Q: What does r2SCAN meta-GGA give for a neutral O vacancy in NaLiBe3O4 in I41/a?
A: The vacancy-induced change in total magnetic moment is 0.00 μB.